Q: What does DFT (r2SCAN) give for the (001) surface plane of V3Mo [Cmcm, orthorhombic] (8.6-Å-thick slab)?
A: The mean nearest-neighbour distance is 2.526 angstrom, the slab thickness between the outermost nuclei is 6.370 angstrom and the minimum nearest-neighbour distance is 2.501 angstrom.

Task: estimate the r2SCAN+D3(BJ) result for a 2D sheet of ZrS2Br2 [P-1, triclinic] (4-layer-thick film).
Answer: mean nearest-neighbour distance 2.428 angstrom

Task: estimate the DFT-PBEsol result for a (001) film of Ba3Pd3Cu (about 15 Å thick (on the ordered crystal's own axes), with Pt for the outermost Pd).
Answer: mean nearest-neighbour distance 2.794 angstrom, vertical distance between the top and bottom atoms 12.84 angstrom and first-neighbor distance from a substitutional site to the film's host atoms 2.722 angstrom

Q: What does DFT (r2SCAN) give for the (10-11) surface plane of Pt2NiIn4 [R-3m, rhombohedral] (3.6-Å-thick slab)?
A: The mean nearest-neighbour distance is 2.642 angstrom, the slab thickness between the outermost nuclei is 2.011 angstrom and the minimum nearest-neighbour distance is 2.595 angstrom.